Within GGA-PBEsol, In2Sc6CN (No. 225) is found to have a polycrystalline longitudinal sound velocity of 6.819 km s⁻¹, a transverse acoustic velocity vT in polycrystalline form of 4.253 km s⁻¹ and an elastic Debye temperature θD of 535.3 K.
SnGa4As2Se (No. 121) was studied in GGA-PBEsol, where its bulk modulus B0 equals 57 GPa.